We ran r²SCAN on Ruddlesden–Popper Sr3Ru2O7 [Ccce] and found that its formation energy from the elements is -2.23 eV/atom. When Ir2Zn3Sn5 [C2/c] (no spin) is calculated with r²SCAN, the formation energy from the elements is -0.22 eV/atom. When ScSb3S6 [C2/m] is calculated with r2SCAN+rVV10, the formation energy from the elements is -0.79 eV/atom. When Mo3Fe [Pm-3n] is calculated with GGA-PBEsol, the formation energy from the elements is 0.06 eV/atom. We ran r2SCAN+U on LaMoO3 [Pnma] and found that its formation energy from the elements is -2.96 eV/atom. We ran r²SCAN on TiNbNi2 [Pm] and found that its formation energy from the elements is -0.31 eV/atom. We ran r2SCAN+rVV10 on CrMnAsF [P4/nmm] and found that its formation energy from the elements is -1.20 eV/atom. When PdTe7O15 [P1] is calculated with HSE06+D3, the formation energy from the elements is -0.89 eV/atom. We ran r²SCAN on CoPtBe2 [Fm-3m] and found that its formation energy from the elements is -0.56 eV/atom. We ran r2SCAN+U on CoCrZrO5 [Cc] and found that its formation energy from the elements is -2.43 eV/atom. When As4Te4ICl3 [R3m] is calculated with r2SCAN+rVV10, the formation energy from the elements is -0.33 eV/atom. When Fe3GaAl2 [Pmmm] is calculated with r²SCAN, the formation energy from the elements is -0.16 eV/atom.